gaseous SbH2(vinyl), name: dihydrido(vinyl)antimony / binary-encounter-Bethe (BEB) theory on Hartree-Fock orbitals with an ωB97M-V threshold (remark: this method missed its lab check) / peak total electron-impact ionization cross section 10.3 Å²
gaseous InMe(NMe2), name: (dimethylamido)(methyl)indium / binary-encounter-Bethe (BEB) theory on G0W0 levels//ωB97X-D3(BJ) (remark: this method missed its lab check) / peak total electron-impact ionization cross section 17.2 Å²
gaseous SiF3(Me-amd), name: (N,N'-dimethylacetamidinato)trifluorosilane / binary-encounter-Bethe (BEB) theory on Hartree-Fock orbitals with an ωB97M-V threshold (remark: this method missed its lab check) / peak total electron-impact ionization cross section 17.4 Å²
gaseous Co(EtCp)(OH), name: (ethylcyclopentadienyl)(hydroxo)cobalt / binary-encounter-Bethe (BEB) theory on Hartree-Fock orbitals with an ωB97M-V threshold (remark: not checked against measurements; its ionization threshold is unsure) / peak total electron-impact ionization cross section 19.7 Å² / electron energy at the peak of the ionization cross section 82 eV
gaseous AsH2(OMe), name: methoxyarsine / binary-encounter-Bethe (BEB) theory on Hartree-Fock orbitals with an ωB97M-V threshold (remark: this method missed its lab check) / peak total electron-impact ionization cross section 8.54 Å²
gaseous La(NH2)2, name: diamidolanthanum / binary-encounter-Bethe (BEB) theory on G0W0 levels//ωB97X-D3(BJ) (remark: not checked against measurements) / peak total electron-impact ionization cross section 13.5 Å² / electron energy at the peak of the ionization cross section 60 eV
gaseous Cr(CO)5(CNMe), name: pentacarbonyl(methyl isocyanide)chromium / binary-encounter-Bethe (BEB) theory on G0W0 levels//ωB97X-D3(BJ) (remark: not checked against measurements) / peak total electron-impact ionization cross section 26.5 Å² / electron energy at the peak of the ionization cross section 89 eV
gaseous GeCl3(OCH2CF3), name: trichloro(2,2,2-trifluoroethoxy)germane / binary-encounter-Bethe (BEB) theory on Hartree-Fock orbitals with an ωB97M-V threshold (remark: this method missed its lab check) / peak total electron-impact ionization cross section 18.1 Å²
gaseous BCl2(NHMe), name: dichloro(methylamino)borane / binary-encounter-Bethe (BEB) theory on Hartree-Fock orbitals with an ωB97M-V threshold (remark: this method missed its lab check) / peak total electron-impact ionization cross section 12.5 Å²
gaseous BEtCl2, name: dichloro(ethyl)borane / binary-encounter-Bethe (BEB) theory on G0W0 levels//ωB97X-D3(BJ) (remark: this method missed its lab check) / peak total electron-impact ionization cross section 14.4 Å²
gaseous Mo(NtBu)H2, name: (tert-butylimido)dihydridomolybdenum / binary-encounter-Bethe (BEB) theory on G0W0 levels//ωB97X-D3(BJ) (remark: not checked against measurements) / peak total electron-impact ionization cross section 20.3 Å² / electron energy at the peak of the ionization cross section 71 eV
gaseous TeMe(NiPr2), name: (diisopropylamido)(methyl)tellurium / binary-encounter-Bethe (BEB) theory on G0W0 levels//ωB97X-D3(BJ) (remark: this method missed its lab check) / peak total electron-impact ionization cross section 29.6 Å²
gaseous InCl2(hfac), name: dichloro(hexafluoroacetylacetonato)indium / binary-encounter-Bethe (BEB) theory on G0W0 levels//ωB97X-D3(BJ) (remark: this method missed its lab check) / peak total electron-impact ionization cross section 27.2 Å²
gaseous Ga(acac), name: (acetylacetonato)gallium / binary-encounter-Bethe (BEB) theory on Hartree-Fock orbitals with an ωB97M-V threshold (remark: this method missed its lab check) / peak total electron-impact ionization cross section 16.4 Å²
gaseous CrO2Cl, name: chlorodioxochromium / binary-encounter-Bethe (BEB) theory on G0W0 levels//ωB97X-D3(BJ) (remark: not checked against measurements) / peak total electron-impact ionization cross section 9.29 Å² / electron energy at the peak of the ionization cross section 90 eV
gaseous SnF2(NH2)2, name: diamidodifluorotin / binary-encounter-Bethe (BEB) theory on Hartree-Fock orbitals with an ωB97M-V threshold (remark: this method missed its lab check) / peak total electron-impact ionization cross section 9.41 Å²
gaseous TeH(SiH3), name: hydrido(silyl)tellurium / binary-encounter-Bethe (BEB) theory on G0W0 levels//ωB97X-D3(BJ) (remark: this method missed its lab check) / peak total electron-impact ionization cross section 10.9 Å²
gaseous SnF(OH)2, name: fluorodihydroxotin / binary-encounter-Bethe (BEB) theory on G0W0 levels//ωB97X-D3(BJ) (remark: this method missed its lab check) / peak total electron-impact ionization cross section 8.73 Å²
gaseous Ni(OAc), name: (acetato)nickel / binary-encounter-Bethe (BEB) theory on G0W0 levels//ωB97X-D3(BJ) (remark: not checked against measurements) / peak total electron-impact ionization cross section 12.8 Å² / electron energy at the peak of the ionization cross section 94 eV
gaseous AlMe(OMe), name: methoxo(methyl)aluminium / binary-encounter-Bethe (BEB) theory on G0W0 levels//ωB97X-D3(BJ) (remark: this method missed its lab check) / peak total electron-impact ionization cross section 11.5 Å²
gaseous SnMe2(CF3), name: dimethyl(trifluoromethyl)tin / binary-encounter-Bethe (BEB) theory on G0W0 levels//ωB97X-D3(BJ) (remark: this method missed its lab check) / peak total electron-impact ionization cross section 15.1 Å²
gaseous Ti(MeCp)Br3, name: tribromo(methylcyclopentadienyl)titanium / binary-encounter-Bethe (BEB) theory on G0W0 levels//ωB97X-D3(BJ) (remark: not checked against measurements) / peak total electron-impact ionization cross section 31.0 Å² / electron energy at the peak of the ionization cross section 66 eV
gaseous Sb(OH)(OiPr)2, name: hydroxodiisopropoxoantimony / binary-encounter-Bethe (BEB) theory on G0W0 levels//ωB97X-D3(BJ) (remark: this method missed its lab check) / peak total electron-impact ionization cross section 27.0 Å²
gaseous Y(SH), name: (sulfanyl)yttrium / binary-encounter-Bethe (BEB) theory on G0W0 levels//ωB97X-D3(BJ) (remark: not checked against measurements) / peak total electron-impact ionization cross section 11.4 Å² / electron energy at the peak of the ionization cross section 48 eV
gaseous HfCpF2, name: (cyclopentadienyl)difluorohafnium / binary-encounter-Bethe (BEB) theory on G0W0 levels//ωB97X-D3(BJ) (remark: not checked against measurements) / peak total electron-impact ionization cross section 18.0 Å² / electron energy at the peak of the ionization cross section 80 eV
gaseous PMe2Ph, name: dimethyl(phenyl)phosphine / binary-encounter-Bethe (BEB) theory on Hartree-Fock orbitals with an ωB97M-V threshold (remark: this method missed its lab check) / peak total electron-impact ionization cross section 21.9 Å²
gaseous Si(OtBu)2, name: bis(tert-butoxo)silicon / binary-encounter-Bethe (BEB) theory on Hartree-Fock orbitals with an ωB97M-V threshold (remark: this method missed its lab check) / peak total electron-impact ionization cross section 26.2 Å²
gaseous TiF4(NH3), name: amminetetrafluorotitanium / binary-encounter-Bethe (BEB) theory on G0W0 levels//ωB97X-D3(BJ) (remark: not checked against measurements) / peak total electron-impact ionization cross section 11.0 Å² / electron energy at the peak of the ionization cross section 108 eV
gaseous HfCl3(NEt2), name: trichloro(diethylamido)hafnium / binary-encounter-Bethe (BEB) theory on G0W0 levels//ωB97X-D3(BJ) (remark: not checked against measurements) / peak total electron-impact ionization cross section 28.0 Å² / electron energy at the peak of the ionization cross section 72 eV
gaseous TaClBr3, name: tribromochlorotantalum / binary-encounter-Bethe (BEB) theory on G0W0 levels//ωB97X-D3(BJ) (remark: not checked against measurements) / peak total electron-impact ionization cross section 20.8 Å² / electron energy at the peak of the ionization cross section 62 eV
gaseous PhCOOH, name: benzoic acid / binary-encounter-Bethe (BEB) theory on G0W0 levels//ωB97X-D3(BJ) (remark: this method missed its lab check) / peak total electron-impact ionization cross section 18.5 Å²
gaseous Mg(OAc)2, name: bis(acetato)magnesium / binary-encounter-Bethe (BEB) theory on Hartree-Fock orbitals with an ωB97M-V threshold (remark: this method missed its lab check) / peak total electron-impact ionization cross section 15.4 Å²